Simulation summary

antipolar orthorhombic (Pbca) Hf0.5Zr0.5O2 with Ca on 3.12% of the cation sites and compensating vacancies on 1.56% of the O sites, clamped to the polar phase's (111) plane at +2% biaxial strain, in its own lowest orientation, one quasi-random Zr16Hf15CaO63 cell by r2SCAN+rVV10 => Bader charge of Ca (average) 1.59 e, Bader charge of Hf (average) 2.73 e, Bader charge of Zr (average) 2.69 e, Bader charge of O (average) -1.36 e
calcium-doped ZrO<sub>2</sub> in the polar Pca2_1 phase, Ca on 3.12% of cation sites with compensating V_O on 1.56% of O sites, (111) layer biaxially strained by 0%, one Zr<sub>31</sub>CaO<sub>63</sub> quasirandom cell, no configurational averaging by r2SCAN+rVV10 => Bader charge of Ca (average) 1.58 e, Bader charge of Zr (average) 2.69 e, Bader charge of O (average) -1.35 e
Ca-substituted Pbca HfO<sub>2</sub> (antipolar orthorhombic), Ca/(all cations) = 3.12%, compensating O vacancy site fraction = 1.56%, film constrained in plane to the (001) net of the polar phase, biaxially strained by +1%, own lowest-energy orientation, alloy modeled by one Hf<sub>31</sub>CaO<sub>63</sub> SQS by r2SCAN+rVV10 => Bader charge of Ca (average) 1.58 e, Bader charge of Hf (average) 2.73 e, Bader charge of O (average) -1.37 e
calcium-doped HfO<sub>2</sub> in the polar Pca2_1 phase, Ca on 6.25% of cation sites with compensating V_O on 3.12% of O sites, (111) layer biaxially strained by 0%, one Hf<sub>30</sub>Ca<sub>2</sub>O<sub>62</sub> quasirandom cell, no configurational averaging by r2SCAN+rVV10 => Bader charge of Ca (average) 1.58 e, Bader charge of Hf (average) 2.72 e, Bader charge of O (average) -1.37 e